DFT results

Compound; Space group; System; Functional; Remark; Result
AgAl2Cu2(100) slab; No. 127; 10.7-Å-thick slab; PBEsol; -; γ_surf 1.28 J/m2
Co2SiZn(110) slab; No. 123; 3.8-Å-thick slab; r2SCAN; -; "avg. NN distance rNN 2.369 Å; film thickness measured between the outermost atomic centers 2.019 Å; shortest nearest-neighbor distance 2.316 Å"
MgNi2Si2Y(10-10) slab; No. 164; 7.0-Å-thick slab; PBEsol; -; E_vac − EF 4.72 eV
Cs2PoCl2Br4; I4/mmm; (101) surface, 12.5 Å film; SCAN+rVV10; -; electron affinity 3.57 eV
As2Ga6InP5; No. 160; neutral point defect V_P (site 5 of 5), 42-site supercell; r2SCAN; doubtful; "total magnetic moment per cell 1 μB; maximum local spin moment 0.108 μB"
CrTe4Ti2(110) slab; No. 12; 3.6-Å-thick slab; HSE06; doubtful; calculated energy band gap 1.06 eV
O3VY(001) slab; No. 62; 10.4-Å-thick slab; r2SCAN; -; E_vac − EF 3.42 eV
AlCu2FeO4(10-10) slab; No. 164; 9.8-Å-thick slab; PBEsol+DMFT; -; "highest long-lived on-site d-electron moment in the paramagnetic (PM) phase 4.735 μB; max. d-shell μ_inst 4.760 μB"
Cu4Hf2SSe5; No. 6; -; HSE06; -; "photon energy at which the absorption coefficient reaches 10 μm⁻¹ 2.423 eV; optical reflectance for 589 nm light 31.36 %; index of refraction n for 589 nm light 3.518; imaginary refractive index (589 nm) 0.300; index of refraction n for 193 nm light 2.154; imaginary refractive index (193 nm) 1.398"
BrFOSn2(110) slab; No. 67; 7.7-Å-thick slab; LDA; -; electron affinity 3.47 eV
Ag2CuSnSe4; I-42m; -; PBEsol; -; bulk elastic modulus 61 GPa
AgMg3Sr4; -; (110)-oriented slab, film thickness ~11 Å, plane indexed on the ordered lattice, Eu replacing the outermost Sr atoms; HSE06; -; E_vac − EF 2.79 eV